DFT results

Compound & Symmetry & Case & Theory & Remark & Result \\
\hline
BiBO3 & #160 & - & r2SCAN+D4 & - & computed E_gap 3.48 eV \\
NaSnP & #186 & - & the RPA on formation and cohesion (on PBEsol's orbitals) & from white Sn & energy of formation from the elements within the RPA -0.41 eV per atom \\
full-Heusler Rh2ZrSn & - & - & DFT (PBE) & - & magnetization M 0.00 μ_B/atom \\
ThBC8 & #2 & - & r2SCAN+rVV10 & - & mass density 5.35 g/cm³; decomposition energy ΔEd (compound minus competing phases) 140 meV per atom; cohesive energy per atom 7.49 eV per atom; DOS at EF 0.20 per eV per atom \\
Ta5SnSi2 & #69 & - & DFT (r2SCAN) & - & enthalpy of formation -0.42 eV per atom \\
CsKCl2 & #141 & - & r2SCAN+rVV10 & - & average volume per atom 36.4 A^3/atom \\
LiVMoO6 & Cc & - & DFT (PBE) & - & enthalpy of formation -2.14 eV per atom \\
LiMgGaH6 & #5 & - & DFT (PBEsol) & - & computed minimum direct band gap 3.74 eV \\
MgMn2Cr2O8 & Imm2 & element: Li & r2SCAN+U & - & computed bandgap of the Li-filled structure 0.50 eV \\
V5OF8 & #71 & - & r2SCAN+U & - & average volume per atom 12.5 A^3/atom \\
MnF4 & Pmmn & element: Li & r2SCAN+U & - & average lithium insertion voltage 5.67 V; Li insertion capacity 100 mAh/g \\
Ir3Be5 & #65 & - & DFT (PBE) & - & average volume per atom 10.4 A^3/atom \\
CsAuSb & P63/mmc & - & DFT (r2SCAN) & - & maximum magnetic moment on an individual atom 0.07 Bohr magnetons; magnetisation μ0M 0.02 T; absolute value of the spin polarization at EF 25 %; energy of the lowest non-ferromagnetic order relative to the ferromagnetic state 1 meV per magnetic atom \\
EuTiN2 & #227 & - & DFT (r2SCAN) & - & magnetization M 1.68 μ_B/atom \\
MgAl2SiN4 & #82 & - & hybrid DFT (HSE06) & - & computed minimum direct band gap 4.65 eV \\
Fe8Zn2C & #65 & - & DFT (r2SCAN) & - & average volume per atom 11.5 A^3/atom \\
TlNdTe2 & #166 & - & DFT (PBE) & 4f levels left out & computed minimum direct band gap 1.35 eV \\
W3MnB4 & #25 & - & DFT (r2SCAN) & - & average volume per atom 9.9 A^3/atom \\
NaBe2(BO3)F2 & #150 & - & DFT (r2SCAN) & - & enthalpy of formation -2.94 eV per atom \\
KAgS & #62 & - & DFT (r2SCAN) & - & average volume per atom 31.7 A^3/atom \\
Bi2CuO4 & #15 & - & DFT (PBEsol) & - & bandwidth W of the frontier d states 1.07 eV; largest transfer integral within the frontier d-band manifold 0.059 eV; energy spread of the frontier d-orbital levels 0.00 eV \\
CsLuCd2Te4 & #156 & - & DFT (r2SCAN) & - & magnetization M 0.00 μ_B/atom \\
KAu2SbP2 & #15 & - & hybrid DFT (HSE06) & - & computed E_gap 1.04 eV \\
SnMoF5 & #15 & - & r2SCAN+U & - & maximum magnetic moment on an individual atom 1.75 Bohr magnetons; magnetisation μ0M 0.00 T; energy of the lowest non-ferromagnetic order relative to the ferromagnetic state -4 meV per magnetic atom \\